DFT-r2SCAN run on orthorhombic Sb2O2Se (space group Immm, No. 71), at 1 GPa finished: volume per atom = 20 Å3/atom
rVV10 run on monoclinic C6H11F6N2P (space group P2_1/c, No. 14), at 2 GPa finished: lowest optical phonon frequency at Γ (imaginary shown as negative) = 37.92 1/cm
DFT-r2SCAN run on TiCrMo2C2N2 (space group P-3m1) finished: formation enthalpy = -0.4 eV atom⁻¹
MACE-MPA-0+D3(BJ) (machine-learned potential) run on monoclinic Cu2CdIn2Se5 (space group Cm, No. 8) finished: volume per atom = 25 Å3/atom
SevenNet-l3i5+D3(BJ) (machine-learned potential) run on KAlTe2 (space group Immm) finished: volume per atom = 36 Å3/atom
DFT-PBEsol run on trigonal Au2In2Sb (space group P3m1, No. 156), at 2 GPa finished: volume per atom = 23 Å3/atom
DFT-PBEsol run on tetragonal LaEuTi2O6 (space group P4/mmm, No. 123) finished: unit-cell parameter a = 3.896 Å, lattice constant c = 7.789 Å, crystal density = 6.778 g cm⁻³, mean nearest-neighbour (NN) spacing = 2.103 Å
DFT-PBEsol run on tetragonal Sr2Ag2PtO2Se2 (space group I4/mmm, No. 139) finished: compression modulus = 80 GPa